compound	space group	case	functional	workfunction [eV]
ZrNb₂Pd₉ intermetallic	I4/mmm, no. 139	(106) surface	r²SCAN	4.09
distrontium iridium tetroxide	I4/mmm, no. 139	(001) surface	r²SCAN	2.56
Ge4 S1 Th5	I4/m, no. 87	(100) surface	r²SCAN	3.36
Y₅Au₂Si₂ (yttrium gold silicide)	Cmce, no. 64	(401) surface	r²SCAN	3.39
Mg3Rh4Cd	R-3m	(10-11) surface	r²SCAN	3.80
rock-salt yttrium monotelluride	-	(100) surface	r²SCAN	3.21
BaSnSb₂ (barium tin antimonide)	I4/mcm, no. 140	(211) surface	r2SCAN+rVV10	3.60
HfTi2Sn	Cmcm	(010) surface	r²SCAN	4.38
ZrMn₄Si₂ (zirconium manganese silicide)	P4₂/mnm, no. 136	(310) surface	r²SCAN	4.31
Cu₈In intermetallic	P3̄1m, no. 162	(21̄1̄1) surface	r²SCAN	4.74
beta-molybdenum monoboride	-	(150) surface	r²SCAN	4.64
Y₄ThN₅ (yttrium thorium nitride)	I4/m, no. 87	(310) surface	r²SCAN	1.61
Sc2InAl	P4/mmm	(110) surface	r²SCAN	3.76
Y5MgIn3	P63/mcm	(10-12) surface	r²SCAN	3.49
LaCu₂In₂ intermetallic	C2/m, no. 12	(310) surface	PBEsol	3.85
KBa2O	Cmme	(001) surface	r2SCAN+rVV10	2.54
NiCr₂Te₄ (nickel chromium telluride)	Fd3̄m, no. 227	(211) surface	r²SCAN	4.96
C2 N3 Sc8	C2/m, no. 12	(100) surface	r²SCAN	3.77
BaAuGa intermetallic	P2₁3, no. 198	(100) surface	r²SCAN	2.75
Sc₅HfN₅ (scandium hafnium nitride)	C2/m, no. 12	(010) surface	r²SCAN	2.31
Mn3Al2B2	Cmmm	(131) surface	r²SCAN	4.38
HoFe₂B₂ (holmium iron boride)	I4/mmm, no. 139	(105) surface	r²SCAN	3.15
Nb₄Cr₂Si₅ (niobium chromium silicide)	Ibam, no. 72	(010) surface	r²SCAN	4.24
S1 Sb2 Sc3	P3̄m1, no. 164	(101̄2) surface	r2SCAN+rVV10	3.72